First-principles data

Compound & Symmetry & System & Theory & Result \\
\hline
W$_{2}$Nb & Cmcm & +2.4% biaxial strain in the (100) plane & PBEsol & lowest optical phonon at the zone centre (negative if imaginary) 121.2 cm⁻¹ \\
KSrP & F-43m & - & r²SCAN & lowest optical phonon at the zone centre (negative if imaginary) 132.9 cm⁻¹; mean lattice thermal conductivity at 300 K 4.467 W/(m K); mean lattice thermal conductivity at 300 K with a single isotope of each element 4.490 W/(m K) \\